{"formula": "bismuth arsenate", "sg": "P2_1/m", "measured": "BiAsO4 (phase not stated): formation enthalpy -795.21 kJ/mol (298.15 K)", "xc": "PBEsol", "formation energy per atom [eV atom⁻¹]": -1.35}
{"formula": "(3 1 0)-oriented Be3Zn2MgS6 surface", "sg": "Pna2_1", "xc": "r²SCAN", "surface formation energy [J m⁻²]": 0.53}
{"formula": "(0 0 1)-oriented WTaNa5Se8 surface", "sg": "P-4", "xc": "r2SCAN+rVV10", "remark": "may be polar", "surface formation energy [J m⁻²]": 0.35}
{"formula": "PbCdI4", "sg": "P21/c", "xc": "r2SCAN+rVV10", "formation energy per atom [eV atom⁻¹]": -0.69}